Calculated properties

Within r²SCAN+rVV10 on r²SCAN geometries, (100) cleavage through a layer of substitutional W on Mo sites in Mo in Im-3m, No. 229 (2.52 W per nm² or 1 per 4 primitive cells of the plane, neutral cell, cut between atomic planes 1.58 Å apart) (remark: the same calculation in r2SCAN missed its lab check; r2SCAN probably overstates the clean faces' magnetism) is found to have a change in relaxed work of separation per W atom (bulk-to-surface segregation energy, negative if embrittling) of 0.47 eV and a relative change in relaxed work of separation with respect to the pure crystal of 2.5 %.